Task: estimate the PBEsol result for HfO2, tetragonal, S.G. P42/nmc, cation sites 6.25% Y and 6.25% Ta (no applied stress, one SQS realization with cell contents Hf28Y2Ta2O64) (remark: not checked against measurements; the tetragonal cell is distorted, and is tetragonal only on average).
Answer: mean optical permittivity 5.18

Task: estimate the LDA result for P42/nmc ZrO2 containing 12.5 cation% Y, 6.25 cation% Ti and compensating vacancies on 3.12% of O sites (no applied stress, one SQS realization with cell contents Zr26Y4Ti2O62) (remark: not checked against measurements; the cell is held, and may deform if free).
Answer: mean optical permittivity 5.49

Task: estimate the r²SCAN+rVV10 result for P42/nmc tetragonal HfO2, Y on 6.25% of cation sites, compensating O vacancies on 1.56% of O sites (film constrained in plane to the (001) net of the polar phase, biaxially strained by +2%, own lowest-energy orientation, alloy modeled by one Hf30Y2O63 SQS) (remark: not checked against measurements; the tetragonal cell is distorted, and is tetragonal only on average).
Answer: mean optical permittivity 4.54

Q: What does r²SCAN+rVV10 give for P42/nmc HfO2 containing 6.25 cation% La, 3.12 cation% Si and compensating vacancies on 1.56% of O sites (no applied stress, one SQS realization with cell contents Hf29La2SiO63) (remark: not checked against measurements; the tetragonal cell is distorted, and is tetragonal only on average; the cell is held, and may deform if free)?
A: The mean optical permittivity is 4.66.

Q: What does r2SCAN give for monoclinic (P21/c) ZrO2 with Ce on 6.25% of the cation sites, with the dopants filling adjacent cation planes in turn, normal to the polar phase's c axis (stress-free, Zr30Ce2O64 cell) (remark: not checked against measurements)?
A: The mean optical permittivity is 4.96.

Q: What does LDA give for Sc,P-codoped polar orthorhombic HfO2 (Pca2₁) with 9.38% Sc and 9.38% P on the cation sites (no applied stress, one SQS realization with cell contents Hf26Sc3P3O64) (remark: not checked against measurements)?
A: The mean optical permittivity is 4.94.

Q: What does PBEsol give for Al,Sc-codoped polar orthorhombic (Pca2_1) ZrO2 with Al on 3.12% and Sc on 3.12% of the cation sites and compensating vacancies on 1.56% of the O sites (no applied stress, one SQS realization with cell contents Zr30AlScO63) (remark: not checked against measurements)?
A: The mean optical permittivity is 5.43.

Q: What does r2SCAN give for (La, P) co-doped monoclinic Hf0.5Zr0.5O2 (P21/c) with 6.25% La and 6.25% P on the cation sites (no applied stress, one SQS realization with cell contents Hf14Zr14La2P2O64) (remark: not checked against measurements)?
A: The mean optical permittivity is 4.52.

Task: estimate the PBEsol result for P42/nmc tetragonal Hf0.5Zr0.5O2, Al on 12.5% of cation sites, compensating O vacancies on 3.12% of O sites (film constrained in plane to the (111) net of the polar phase, biaxially strained by 0%, own lowest-energy orientation, alloy modeled by one Hf14Zr14Al4O62 SQS) (remark: not checked against measurements; the tetragonal cell is distorted, and is tetragonal only on average).
Answer: mean optical permittivity 5.09

Task: estimate the r²SCAN+rVV10 result for ZrO2, tetragonal, S.G. P42/nmc, cation sites 12.5% Sc and 12.5% Nb (no applied stress, one SQS realization with cell contents Zr24Sc4Nb4O64) (remark: not checked against measurements).
Answer: mean optical permittivity 5.18

Q: What does PBEsol give for P42/nmc Si:ZrO2 (12.5% Si on the cation sublattice, dopants filling adjacent (100) cation planes in sequence, indexed in the polar-phase cell) (Zr28Si4O64 cell at its equilibrium lattice parameters) (remark: not checked against measurements; the tetragonal cell is distorted, and is tetragonal only on average)?
A: The mean optical permittivity is 5.28.

Task: estimate the PBEsol result for m-ZrO2 (space group P21/c) with substitutional La at 3.12% and Al at 3.12% of cation sites plus charge-compensating vacancies at 1.56% of O sites (no applied stress, one SQS realization with cell contents Zr30LaAlO63) (remark: not checked against measurements).
Answer: mean optical permittivity 5.23

Q: What does LDA give for tetragonal (P42/nmc) Hf0.5Zr0.5O2 with Gd on 12.5% of the cation sites and compensating vacancies on 3.12% of the O sites (stress-free, one quasi-random Hf14Zr14Gd4O62 cell) (remark: not checked against measurements; the tetragonal cell is distorted, and is tetragonal only on average; nearer to cubic than to tetragonal)?
A: The mean optical permittivity is 5.26.

Task: estimate the HSE06 result for cation–anion co-doped tetragonal HfO2 (P42/nmc) with Sc on 3.12% of cation sites and F on 1.56% of anion sites (no applied stress, one SQS realization with cell contents Hf31ScO63F) (remark: not checked against measurements; the tetragonal cell is distorted, and is tetragonal only on average).
Answer: mean optical permittivity 4.37

Q: What does r2SCAN give for Co-doped m-HfO2 (P21/c), 9.38 cat% Co, with 4.69% compensating O vacancies (no applied stress, one SQS realization with cell contents Hf29Co3O61) (remark: not checked against measurements)?
A: The mean optical permittivity is 4.51.

Task: estimate the PBEsol result for monoclinic (P21/c) ZrO2 with La on 6.25% of the cation sites and compensating vacancies on 1.56% of the O sites, with the dopants filling adjacent cation planes in turn, normal to the polar phase's c axis (stress-free, Zr30La2O63 cell) (remark: not checked against measurements).
Answer: mean optical permittivity 5.26